compound	case	theory	remark	net unpaired spin inside the atomic Voronoi polyhedron [electrons]
Si (elemental silicon)	(Sn_Si–V_Si) defect complex, charge 0, spin 1, about D3d symmetry, nucleus: Sn with 6 Si at 2.86 Å, part of the defect, 2.86 Å from the atom with the most spin	PBEsol on HSE06 geometries	the ground state is unsure	0.028